Cs4La3PaSe8 (R-3m)
functional: r2SCAN+rVV10
largest spin moment within a sphere: 1.29 μB

Ti4TaPt5 (P4/mmm)
functional: r2SCAN meta-GGA
largest spin moment within a sphere: 0.62 μB